{"formula": "IrSrTi", "sg": "P4/nmm", "case": "titanium-site zirconium, on 1 of 8 sublattice sites", "xc": "OFR2", "density of states within about 0.4 eV of the Fermi energy [states/eV per atom]": 0.896}
{"formula": "Zr4Ru", "sg": "I4/m", "case": "neutral Ru-on-Zr antisite, 25-atom cell", "xc": "PBEsol", "density of states within about 0.4 eV of the Fermi energy [states/eV per atom]": 1.020}
{"formula": "N4Nb2WZr", "sg": "P3m1", "xc": "HSE06", "density of states within about 0.4 eV of the Fermi energy [states/eV per atom]": 0.252}
{"formula": "Ag2GaS3", "sg": "Cc", "xc": "vdW-DF-cx", "density of states within about 0.4 eV of the Fermi energy [states/eV per atom]": 0.522}
{"formula": "Ga2Ir2Ta2Zr", "sg": "R-3m", "case": "neutral antisite iridium on the tantalum sublattice, periodic cell with 28 atoms", "xc": "r2SCAN+SOC", "density of states within about 0.4 eV of the Fermi energy [states/eV per atom]": 0.407}
{"formula": "CuLa3", "sg": "Pnma", "xc": "HISS", "density of states within about 0.4 eV of the Fermi energy [states/eV per atom]": 0.910}
{"formula": "CdF6Fr2K", "sg": "I4/m", "case": "fluorine-site oxygen (site 1 of 2), on 1 of 18 sublattice sites", "xc": "r2SCAN", "remark": "doubtful: the average over energy may be far from the value at the Fermi level itself, and can even change the other way", "density of states within about 0.4 eV of the Fermi energy [states/eV per atom]": 0.611}
{"formula": "Y3Ag2Al7", "sg": "C2/m", "xc": "r2SCAN", "density of states within about 0.4 eV of the Fermi energy [states/eV per atom]": 0.338}
{"formula": "Pd2SnY", "sg": "P6_3/mmc", "case": "neutral palladium self-interstitial, periodic cell with 32 atoms", "xc": "SG4", "density of states within about 0.4 eV of the Fermi energy [states/eV per atom]": 0.509}
{"formula": "C4Hf2NbTa", "sg": "I4/mmm", "case": "neutral hafnium vacancy defect, periodic cell with 32 atoms", "xc": "HISS", "density of states within about 0.4 eV of the Fermi energy [states/eV per atom]": 0.180}
{"formula": "Ge3NiSr", "sg": "I4mm", "case": "neutral germanium vacancy defect (6-fold site), periodic cell with 25 atoms", "xc": "r2SCAN+SOC", "density of states within about 0.4 eV of the Fermi energy [states/eV per atom]": 0.374}
{"formula": "PdSr3", "sg": "Cmcm", "xc": "PBEsol", "density of states within about 0.4 eV of the Fermi energy [states/eV per atom]": 0.683}
{"formula": "Al3IrSc4", "sg": "Pmmm", "case": "neutral scandium vacancy defect (next to 6 Al, 2 Ir and 6 Sc), periodic cell with 32 atoms", "xc": "HISS", "density of states within about 0.4 eV of the Fermi energy [states/eV per atom]": 0.297}
{"formula": "CoCuPdPt", "sg": "P4mm", "xc": "r2SCAN+rVV10", "density of states within about 0.4 eV of the Fermi energy [states/eV per atom]": 0.719, "spin polarization around the Fermi energy [%]": -53.51, "maximum local spin moment [μ_B]": 2.222}
{"formula": "NbTi5O12", "sg": "C2/m", "case": "neutral Ti vacancy (site 2 of 3), 36-atom cell", "xc": "GFN1-xTB (tight binding)", "density of states within about 0.4 eV of the Fermi energy [states/eV per atom]": 0.716}
{"formula": "Co25Pb2", "sg": "I4/mmm", "case": "middle pair", "xc": "HSE06", "remark": "doubtful: the cells may be in different spin or electronic states, so their differences needn't come from the stated change", "density of states within about 0.4 eV of the Fermi energy [states/eV per atom]": 0.277, "spin polarization around the Fermi energy [%]": -12.44, "M_tot per cell [μ_B]": 47, "maximum local spin moment [μ_B]": 2.108}
{"formula": "B4MoNbTa2", "sg": "Amm2", "xc": "HSE06", "density of states within about 0.4 eV of the Fermi energy [states/eV per atom]": 0.259}
{"formula": "Ni4P4Ta5", "sg": "P-1", "case": "neutral nickel vacancy defect, periodic cell with 26 atoms", "xc": "r2SCAN", "density of states within about 0.4 eV of the Fermi energy [states/eV per atom]": 0.366}
{"formula": "AlCuTi4", "sg": "P4/mmm", "case": "neutral titanium vacancy defect (next to 4 Al and 8 Ti), periodic cell with 24 atoms", "xc": "PBEsol", "density of states within about 0.4 eV of the Fermi energy [states/eV per atom]": 0.997}
{"formula": "Hf2MoS8Sn", "sg": "C2/m", "case": "neutral sulfur vacancy defect (next to 2 Hf and 1 Sn), periodic cell with 24 atoms", "xc": "r2SCAN", "density of states within about 0.4 eV of the Fermi energy [states/eV per atom]": 0.370}
{"formula": "Ge3Sc10Te3", "sg": "P-62m", "case": "neutral antisite germanium on the tellurium sublattice, periodic cell with 32 atoms", "xc": "r2SCAN+D3(BJ)-ATM", "density of states within about 0.4 eV of the Fermi energy [states/eV per atom]": 0.733}
{"formula": "Nb14SnZn", "sg": "P4/mmm", "case": "neutral niobium vacancy defect (site 3 of 5), periodic cell with 32 atoms", "xc": "r2SCAN+D3(BJ)-ATM", "density of states within about 0.4 eV of the Fermi energy [states/eV per atom]": 0.883}
{"formula": "GaMg5Sn", "sg": "P4/mmm", "case": "neutral magnesium vacancy defect (14-fold site), periodic cell with 28 atoms", "xc": "LDA", "density of states within about 0.4 eV of the Fermi energy [states/eV per atom]": 0.297}
{"formula": "Mo3S6Se2Ti", "sg": "Pmm2", "xc": "rev-vdW-DF2", "density of states within about 0.4 eV of the Fermi energy [states/eV per atom]": 0.380}
{"formula": "W4C3", "sg": "R-3m", "case": "neutral C interstitial, 28-atom cell", "xc": "HSE06", "density of states within about 0.4 eV of the Fermi energy [states/eV per atom]": 0.364}
{"formula": "CCoPtY2", "sg": "P4/mmm", "case": "cobalt-site nickel, on 1 of 6 sublattice sites", "xc": "r2SCAN", "density of states within about 0.4 eV of the Fermi energy [states/eV per atom]": 0.449}
{"formula": "C3GeSi12", "sg": "Cm", "xc": "r2SCAN", "density of states within about 0.4 eV of the Fermi energy [states/eV per atom]": 0.102}
{"formula": "Si8Ti2VZr", "sg": "Amm2", "case": "neutral silicon vacancy defect (next to 8 Si, 2 Ti, 1 V and 1 Zr), periodic cell with 36 atoms", "xc": "HISS", "density of states within about 0.4 eV of the Fermi energy [states/eV per atom]": 0.223}
{"formula": "Br6K2Os", "sg": "I4/m", "xc": "PBEsol", "density of states within about 0.4 eV of the Fermi energy [states/eV per atom]": 0.453, "spin polarization around the Fermi energy [%]": -71.80, "maximum local spin moment [μ_B]": 1.263}
{"formula": "Mo2Se8TaW", "sg": "Imm2", "case": "molybdenum-site vanadium, on 1 of 4 sublattice sites", "xc": "rVV10", "density of states within about 0.4 eV of the Fermi energy [states/eV per atom]": 0.477}
{"formula": "AsN2S2Y6", "sg": "C2/m", "case": "yttrium-site titanium (site 1 of 2), on 1 of 24 sublattice sites", "xc": "r2SCAN", "density of states within about 0.4 eV of the Fermi energy [states/eV per atom]": 0.392}
{"formula": "Ba2GaPt3", "sg": "Pmm2", "xc": "PBEsol", "density of states within about 0.4 eV of the Fermi energy [states/eV per atom]": 0.519}